First-principles data

| Formula | Symmetry | Method | Result |
|---|---|---|---|
| GaInO2 | Pbca, No. 61 | r2SCAN | density 6.03 g/cm³; energy above competing phases 183 meV/atom; cohesive energy 4.24 eV/atom |
| Ag3ZrSi | C2/m, No. 12 | r2SCAN | formation energy -0.35 eV per atom |